According to HISS+SOC, AgHfPtZn [I-4m2] has a mean atomic volume of 17 Å³/atom.
According to r2SCAN, PdTa [P4/nmm] (-3% biaxial strain in the (001) plane) (remark: doubtful) has an average vF of 4.815 10⁵ m/s.
At the N12 level, Al3In3NP5 [P3m1] shows a Voigt–Reuss–Hill shear modulus of 42.77 GPa, an E_VRH of 110.1 GPa, an elastic constant C11 of 149.5 GPa, an elastic constant C12 of 56.74 GPa, an elastic constant C13 of 48.74 GPa and an elastic constant C33 of 171.0 GPa.
According to PBEsol+SOC, FeRh2Ta [P4/mmm] has a density of states N(E) averaged over approximately EF ± 0.2 eV of 0.853 states/eV per atom, a max. atomic spin moment ms of 1.816 μ_B and a maximum on-site orbital magnetic moment (absolute value) of 0.080 μ_B.
At the PBEsol level, Ba2BiO6Sb [R-3] shows a static dielectric constant κ of 32.
According to HSE06, GeMoSiV [Pmm2] (remark: doubtful: it relaxed to a cell whose proportions differ from the given one's by over 8%) has a density of states N(E) averaged over approximately EF ± 0.2 eV of 0.398 states/eV per atom.
According to PET-OMat-S (machine-learned potential), Heusler Co2GaTa (-1.2% biaxial strain in the (001) plane) has an E_strained − E_unstrained of 2.459 meV per atom and an average in-plane stress (tensile positive) of -2.059 GPa.
According to r2SCAN, Au2GeHgSSe2Te [P1] (remark: doubtful: it relaxed to a cell whose proportions differ from the given one's by over 8%; without LO-TO splitting) has a maximum zone-center phonon frequency (no LO-TO splitting) of 349 1/cm.
According to vdW-DF-C09, Ga2Ir [Fm-3m] (remark: without LO-TO splitting) has a maximum zone-center phonon frequency (no LO-TO splitting) of 202 1/cm.
At the r2SCAN level, Cd2Ti [P4/nmm] (on the lattice of TiAg2) shows a computed electronic band gap of 0.0 eV.
At the HSE06+BSE level, CdMg2O3 [Cmcm] shows a RI at 589 nm (incl. excitons) of 2.008.
According to LDA, ZrAgPdAu [Pmmm] has a formation enthalpy of -0.3 eV atom⁻¹.
According to PBEsol, Ga2In [R-3m] has a bulk resistivity at room temperature of 15 μΩ-cm.
At the r2SCAN+D3(BJ) level, Hf2S2Se4Sn [P3m1] shows a mean atomic volume of 25 Å³/atom.
According to HSE06, Ba2O4Sn [Fddd] has a formation enthalpy of -2.3 eV atom⁻¹.
According to PET-OMAD-S (machine-learned potential), MoSi2-type Al2Fe [I4/mmm] (remark: without LO-TO splitting) has a maximum zone-center phonon frequency (no LO-TO splitting) of 449 1/cm.